First-principles data

When cubic cadmium peroxide ((110) plane strained biaxially by -3.6%) is calculated with r2SCAN, the calculated smallest direct gap is 1.976 eV.

When Al2In2SnO8 in No. 12 is calculated with SevenNet-l3i5 (machine-learned potential), the volume is 13.2 Å³ per atom.